{"formula": "extra Si atom at an interstitial site near the SiO2/Si3N4 interface", "case": "6.6 Å into the amorphous Si3N4 from interface 2, bonded to 4 N at charge +4, bonded to 1 H + 2 N + 1 Si at charge -2", "xc": "TASK", "remark": "one site in one model; a metastable level in HSE06; includes a wider rearrangement of the stack; the defect moves or rebonds away from this site; not converged with the cell's size; its depth differs with its charge; the same calculation in HSE06 missed its lab check", "0/-1 trap level above the valence band edge of amorphous Si3N4 [eV]": 2.90, "-1/-2 trap level above the valence band edge of amorphous Si3N4 [eV]": 2.38}